Simulation summary

the 180° domain wall on (31-40) in wurtzite GaN, an IDB* with a kink every 3½ cells, whose step moves those kinks, at +1% biaxial strain across the polar axis
functional: r2SCAN+rVV10
remark: this method missed its lab check
normal expansion at the domain wall, δ⊥: 5 pm